DFT results

Within r2SCAN ΔSCF on r2SCAN+rVV10 geometries, a surface Mo atom (bonded to 2 O and 10 Mo, and to O of the adsorbate; 1.1 Å below the adsorbate-free surface's top heavy atom) beside intact adsorbed acetone on p(2×1)-O/Mo(110) (0.5 ML, threefold hollow) (areal coverage of 0.89 per square nanometer) is found to have a Mo 3d5/2 core-level binding energy (CLBE, Fermi-level reference, aligned to one measured peak) of 228.40 eV, a XPS chemical shift of Mo 3d5/2 from the substrate component of 0.50 eV, an initial-state contribution to the Mo 3d5/2 core-level shift relative to the substrate peak of 0.58 eV and a relaxation contribution to the Mo 3d5/2 chemical shift with respect to the substrate peak of -0.08 eV.